Simulation summary

r²SCAN predicts that CdKS4SnTl in I222, No. 23 has a volume of 25.9 Å³ per atom. BEEF-vdW predicts that GaMgPd4Zn2 in Amm2, No. 38 (remark: doubtful: it includes the strain energy of another functional's geometry) has an energy relative to the P4/mmm order of 2.382 meV/atom.